DFT results

[r2SCAN meta-GGA] orthorhombic barium strontium germanide BaSrGe2 in Pmmn: cell volume per atom = 30.8 Å^3/atom
[r2SCAN+rVV10] cubic cadmium beryllium telluride CdBe3Te4 in P-43m: enthalpy of formation = -0.41 eV/atom
[the study of adsorption in HSE06 (starting from r2SCAN's structures)] Mg3WN4 in P2/c, (10-1) surface, slab: large: HSE06-calculated hydrogen adsorption energy ΔE_H = -0.08 eV
[r2SCAN+rVV10] BiAs3O6 in Pnma: volumetric mass density = 5.41 g/cc, energy relative to competing phases = 42 meV per atom, cohesive energy = 4.19 eV/atom
[r2SCAN+rVV10] monoclinic actinium copper arsenide AcCuAs2 in P21/m: G-modulus = 45 GPa, E-modulus = 115 GPa
[r2SCAN meta-GGA] monoclinic cesium potassium indium fluoride CsKIn2F6 in Pc: volumetric mass density = 4.33 g/cc, energy relative to competing phases = 42 meV per atom, cohesive energy = 3.90 eV/atom
[r2SCAN meta-GGA] trigonal scandium cobalt zinc silicide Sc8Co12ZnSi3 in P-3m1: volumetric mass density = 6.01 g/cc, energy relative to competing phases = 12 meV per atom, cohesive energy = 4.81 eV/atom, density of states at the Fermi level = 0.61 per eV per atom
[r2SCAN meta-GGA] orthorhombic ThCo2CAs in Cmcm: incompressibility = 147 GPa
[r2SCAN meta-GGA] cubic intermetallic ScHf7Au8In8 in F-43m: G-modulus = 48 GPa, E-modulus = 127 GPa
[DFT (PBEsol)] monoclinic Pt6Al3Ge2Si in P21: G-modulus = 53 GPa, E-modulus = 143 GPa
[r2SCAN+rVV10] Na7Ba8AgTe8F8 in P-42m: cell volume per atom = 26.7 Å^3/atom
[r2SCAN meta-GGA] rhombohedral Ta9C2N7 in R-3m: enthalpy of formation = -1.17 eV/atom
[HSE06 hybrid DFT] tetragonal francium scandium oxide FrScO2 in P4/nmm: calculated band gap = 4.44 eV
[r2SCAN meta-GGA] hexagonal barium niobium oxide BaNb3O6 in P63/mcm: calculated band gap = 0.00 eV
[r2SCANh] triclinic zinc palladium tin oxide Zn15PdSn8O32 in P-1: enthalpy of formation = -1.67 eV/atom
[r2SCAN+U] TaMoO5 in C2/m: volumetric mass density = 6.15 g/cc, energy relative to competing phases = 45 meV per atom